Calculated properties

## amorphous SiO₂ surface carrying 4.1 × 10¹⁴ OH/cm², band of the O-H stretch of hydrogen-bonded OH bonded to Si (one mode per cell) at the reacting site before the step O-H* + (O)2MoCl3* → (O)3MoCl2* + HCl (earlier: MoCl5 binds at O-H and loses Cl as HCl, then the grafted group loses Cl as HCl to another O-H), slab model with a cell area of 1.5 nm²
r²SCAN+rVV10 results
remark: such values missed their lab check in r2SCAN+rVV10; one small patch, and a learned potential made the glass; noisy force constants; rough for a hydrogen-bonded group
band position with Morse anharmonic correction: 3413 cm-1

## NH₂- and H-passivated Si(100)-2×1 (one of each per dimer, NH₂ lining one side of the row and H the other), N atom (in N2, which has no bond to the surface; bonded to N; one of 2 alike) of reacted N2O (split into N2 (with no bond to the surface) and O (on Si)), surface coverage 0.85 nm⁻²
PBEsol ΔSCF on r²SCAN+rVV10 geometries results
remark: not checked against measurements; other products may be lower; less sure, as electrons probably drifted into a level that the hole pulls down; a charge-transfer final state, so the main line may lie higher
N 1s binding energy minus that of N bonded to N in gaseous N₂O: -3.10 eV

## cubic BAs, nickel atom occupying a boron lattice site, energetically preferred configuration in each charge state
hybrid DFT (HSE06) results
remark: not checked against measurements
Ω_rel at q = 0: 10.6 Å^3
biaxial strain coefficient of the formation energy, (001) plane, tensile strain positive, charge state q = 0: -147 meV/%
strain derivative of the defect formation energy under uniaxial tension along [110], charge state 0: -72 meV/%

## amorphous In-Ga oxide (In:Ga = 2:1), O atom (bonded to 3 In and 1 Ga; 2.38 Å from the defect) at interstitial H (charge -1; as H on metal; nearest metals In at 1.9 Å, In at 2.0 Å, In at 2.3 Å, Ga at 3.2 Å and In at 3.3 Å)
DFT (r2SCAN) results
remark: such values missed their lab check; a learned potential made the glass; usually not the lowest form at this charge
¹⁷O NMR quadrupolar coupling parameter C_Q: 2.74 MHz
ηQ: 0.72

## monoclinic HfO2 in P21/c, F on O's site next to Nb on Hf's site, charge -1, spin 1/2, on the O site with 3 Hf at a mean 2.08 Å, about C1 symmetry, nucleus: F with 2 Hf at 2.09 to 2.22 Å and 1 Nb at 2.24 Å, part of the defect, 2.24 Å from the atom with the most spin
PBEsol on HSE06 geometries results
remark: this charge is never the stable one; in a test radical the isotropic part was over 25% off the all-electron value
a_iso(¹⁹F): -18.3 MHz
¹⁹F dipolar hyperfine coupling T (A∥ = A_iso + 2T): -7.66 MHz

## Sn substituting for Au at the Σ9 (221)[11̄0] symmetric tilt grain boundary in fcc Au, GB area per Sn atom 0.51 nm², pulled perpendicular to the GB at 0 K with Poisson contraction suppressed, GBs spaced 13 Å apart in a 76-site bicrystal of minimum transverse size 5.8 Å, strain referred to the length L0 of the pure bicrystal
DFT (r2SCAN) results
interatomic distance of the Au-Au pair the load elongates most, at 0% strain: 2.89 Å
maximum void radius (center to nearest nucleus) at 0% strain: 2.2 Å

## gaseous NiCp(OH), name: (cyclopentadienyl)(hydroxo)nickel
G0W0@ωB97X-D3(BJ)//ωB97X-D3(BJ) results
remark: not checked against measurements
binding energy of occupied level 13 counted down from the HOMO, degenerate levels counted once: 13.5 eV
binding energy of occupied level 14 counted down from the HOMO, degenerate levels counted once: 13.9 eV
binding energy of occupied level 15 counted down from the HOMO, degenerate levels counted once: 14.1 eV
binding energy of occupied level 16 counted down from the HOMO, degenerate levels counted once: 14.2 eV
binding energy of occupied level 17 counted down from the HOMO, degenerate levels counted once: 15.7 eV
binding energy of occupied level 18 counted down from the HOMO, degenerate levels counted once: 15.9 eV

## a-In–Ga–Zn–O with cation ratio In:Ga:Zn = 2:3:1, Zn atom (bonded to 4 O and 1 H; to 4 O without the defect; 2.03 Å from the defect) at an O vacancy holding one H (charge +1; as H on metal; the missing O was bonded to 2 Ga and 1 Zn; nearest metals Ga at 1.7 Å, Ga at 1.7 Å, Zn at 2.6 Å, Ga at 3.5 Å and Zn at 3.5 Å)
HSE06 on r²SCAN geometries results
remark: such values missed their lab check; a learned potential made the glass; includes a lasting rearrangement of the glass
⁶⁷Zn quadrupole coupling constant (C_Q): -17.6 MHz

## wurtzite AlN in P6₃mc, no. 186, palladium atom occupying an aluminum lattice site, overall spin moment 3 μB when the defect charge is 0, 2 μB when it is -1
hybrid DFT (HSE06) results
remark: such values missed their lab check
reorganisation energy λ for q = 0, starting at the q = -1 equilibrium geometry: 0.56 eV
S (q = 0, from the q = -1 geometry): 7.9
effective mode energy in charge state 0, one-dimensional 0/-1 configuration coordinate: 59 meV
reorganisation energy λ for q = -1, starting at the q = 0 equilibrium geometry: 0.58 eV
S (q = -1, from the q = 0 geometry): 8.2
effective mode energy in charge state -1, one-dimensional 0/-1 configuration coordinate: 59 meV

## saddle point for the gas-phase Ti(CH₃)Cl₃ + SiHCl₃ → Ti(SiCl₃)(CH₃)Cl₂ + HCl silylation reaction, singlet reaction channel
ωB97X-D3(BJ) results
bond-forming H···Cl distance: 1.44 Å
Mayer bond order of the incipient H···Cl bond: 0.54

## amorphous Al2O3 with 7.2 OH per nm², band of the O-H stretch of hydrogen-bonded OH bonded to two Al (the higher in wavenumber of 2 such; one mode per cell), 1.1 nm² cell
rev-vdW-DF2 results
remark: not checked against measurements; one small patch, and a learned potential made the glass
infrared intensity per cell for polarization perpendicular to the surface: 75 km/mol

## pristine p(2×2)-reconstructed Ge(100) with buckled dimers, N atom (bonded to 3 C, and to Ge of the surface) of intact adsorbed NMe3, surface coverage 0.78 nm⁻²
r²SCAN+rVV10 results
N-C bond distance: 1.48 Å
adsorbate–surface N–Ge bond length: 2.13 Å
height along the surface normal, measured from the adsorbate-free slab's topmost heavy atom: 1.4 Å

## bilayer of GaSe-type Ga2SSe (Se-Ga-Ga-S from the bottom) on HfS2 sliding from AbC AbbA to AbC BccB stacking, stacking notation starts at the bottom, capitals mark anions, common in-plane lattice imposed on the layers
rev-vdW-DF2 results
remark: not checked against measurements; sensitive to the choice of valence shells
interlayer binding energy (in AbC AbbA stacking): 17.65 meV/Å²
ΔEs per unit cell, starting from AbC AbbA stacking: 19.51 meV per unit cell
area-normalized sliding barrier for sliding away from AbC AbbA stacking: 1.687 meV Å⁻²
interlayer sliding barrier for sliding away from AbC BccB stacking: 6.85 meV per unit cell
peak interlayer shear stress (out of AbC AbbA stacking): 358 MPa

## isolated F adatom on a freestanding 2H-phase MoS₂ monolayer biaxially stretched by 2%
r²SCAN+rVV10 + SOC results
remark: such values missed their lab check
trap level Et − Ev (0/1+): 0.48 eV
trap depth Ec − Et (0/1+): 0.81 eV
(+1/0) charge transition level relative to the vacuum level: -5.53 eV
trap level Et − Ev (1-/0): 1.02 eV
trap depth Ec − Et (1-/0): 0.27 eV
(0/-1) charge transition level relative to the vacuum level: -4.99 eV

## amorphous InGaZnO₄ surface carrying 6.9 × 10¹⁴ OH/cm², band of the In-O stretch of OH bonded to Al and In (mixed with the bend of OH bonded to Al and In; the higher in wavenumber of 2 such; one mode per cell) at the reacting site before the step O-H* + O-AlMe2* → (O)2AlMe* + CH4 (earlier: AlMe3 monomer binds at O-H and loses Me as CH4), slab model with a cell area of 1.2 nm²
DFT (PBEsol) results
remark: not checked against measurements; one small patch, and a learned potential made the glass; rough, from few k-points
sum of the two in-plane components of the infrared intensity per cell: 31 km/mol

## amorphous oxide of Ga and Zn in the atomic ratio 2:1, H atom (neighbours Ga at 1.60 Å (which has 3 O), Zn at 1.82 Å (4 O); nearest O at 2.62 and 2.63 Å) at an O vacancy holding two H (charge 0; as two H on metals; the missing O was bonded to 2 Ga and 1 Zn; nearest metals Ga at 1.7 Å, Ga at 1.9 Å, Zn at 2.0 Å, Zn at 3.0 Å and Ga at 3.1 Å)
HSE06 on r²SCAN geometries results
remark: such values missed their lab check, which had only other elements; a learned potential made the glass
quadrupolar coupling C_Q(²H): 0.076 MHz
ηQ: 0.30